DFT results

1. orthorhombic Ti7As2S2 (Imm2), O_S defect, 1 in 6: GGA-PBEsol density of states within about 0.4 eV of the Fermi level 0.662 states/eV per atom
2. tetragonal Au2RhY (P4/mmm): r2SCAN+SOC density of states within about 0.4 eV of the Fermi level 0.169 states/eV per atom
3. monoclinic Sn2Pt (P2_1/c): HISS density of states within about 0.4 eV of the Fermi level 0.348 states/eV per atom
4. monoclinic WNb3S8 (Cm), neutral V_S defect (site 7 of 8), 36-atom cell: HSE density of states within about 0.4 eV of the Fermi level 0.408 states/eV per atom
5. tetragonal Zn8Cu (I4/mmm): HSE density of states within about 0.4 eV of the Fermi level 0.279 states/eV per atom
6. tetragonal InPd9Nb2 (P4/mmm), Zn_Pd defect (site 4 of 4), 1 in 18: GGA-PBEsol density of states within about 0.4 eV of the Fermi level 0.769 states/eV per atom
7. MAX-phase GaTi2C, Cu_Ti defect, 1 in 16: HSE density of states within about 0.4 eV of the Fermi level 0.368 states/eV per atom
8. monoclinic VNb4C5 (C2/m): HISS density of states within about 0.4 eV of the Fermi level 0.242 states/eV per atom
9. tetragonal Cu2La4O (I4/mmm), neutral V_O defect, 35-atom cell: BEEF-vdW density of states within about 0.4 eV of the Fermi level 0.983 states/eV per atom
10. RbCuTe3 (C2/c): OFR2 density of states within about 0.4 eV of the Fermi level 0.379 states/eV per atom
11. tetragonal Cs2Cd2AsBi (P4mm), Ga_Cd defect, 1 in 8: vdW-DF2 density of states within about 0.4 eV of the Fermi level 0.141 states/eV per atom
12. Nb2AlC MAX phase (P63/mmc): SOGGA11 density of states within about 0.4 eV of the Fermi level 0.370 states/eV per atom
13. Ba2Pt6AlP (R-3m), neutral Ba interstitial, 30-atom cell: SOGGA density of states within about 0.4 eV of the Fermi level 0.350 states/eV per atom
14. tetragonal PdMoTa2 (P4/mmm), W_Ta defect, 1 in 16: OFR2 density of states within about 0.4 eV of the Fermi level 0.802 states/eV per atom
15. L12 SnPt3, Li_Sn defect, 1 in 8: LDA density of states within about 0.4 eV of the Fermi level 0.454 states/eV per atom
16. monoclinic Sn2Zn2Sr3 (C2/m): BEEF-vdW density of states within about 0.4 eV of the Fermi level 0.496 states/eV per atom